{"compound": "BiZr4As3Se4", "space_group": "No. 8", "method": "AM05", "remark": "doubtful: it includes the strain energy of another functional's geometry", "energy of mixing ΔE_mix (reference states: ZrAsSe and ZrBiSe, both in space group Immm) [meV atom⁻¹]": 7.965}
{"compound": "Bi3Zr4AsSe4", "space_group": "No. 8", "method": "AM05", "remark": "doubtful: it includes the strain energy of another functional's geometry", "energy of mixing ΔE_mix (reference states: ZrAsSe and ZrBiSe, both in space group Immm) [meV atom⁻¹]": 9.294}